First-principles data

When MgZnO2 (Pmc2₁) with 6.25% Ta substitution for Zn (1.3×10²¹ cm⁻³) (ordered alloy, neutral dopant supercell, cell not relaxed after doping (undoped r2SCAN lattice), m site, no spin-orbit) is calculated with r2SCAN meta-GGA (remark: not checked against measurements; another form is close in energy, and other methods may prefer it; its carriers are neither clearly free nor bound), the ΔE_V on doping (host-core aligned) is -0.056 eV, the spectral weight retained by the valence band edge is 79 % and the proportion of the VBM wavefunction residing on Ta is 0.1 %.
We ran r2SCAN meta-GGA on iron solute at the Σ5 (210)[001] coincidence-site-lattice symmetric tilt boundary in bcc molybdenum (optimal segregation site, A = 0.89 nm² per solute atom) and found that its solute-to-nearest-Mo distance for the Fe solute is 2.46 Å, its net atomic charge of the Fe solute (Bader) is -0.47 e, its local magnetic moment of the Fe solute from Hirshfeld analysis is 1.85 μB and its iron solute atomic volume from Voronoi analysis is 13.0 Å³.